Task: estimate the GW (G0W0@PBE) result for GaInSe2 (R3m).
Answer: calculated lowest direct bandgap 1.133 eV

Task: estimate the PBEsol result for Mg3CTe (Pm-3m) (+1.6% biaxial strain in the (001) plane).
Answer: calculated lowest direct bandgap 0.626 eV